DFT results

* amorphous HfO2 surface with an OH density of 6.7 nm⁻², reaction [C4H9S]* + InMe3 → Me* + [C4H9S]InMe2 (InMe3 = trimethylindium) at a full inhibitor layer of butanethiol (bound by BuSH + OH* → C4H9S* + H2O; 3.3 per nm²), less one molecule per cell,, 1.19 nm² cell: rev-vdW-DF2//r2SCAN+rVV10 (remark: not checked against measurements; one patch of a glass that a learned potential made) overall reaction energy, separated reactants to separated products 1.64 eV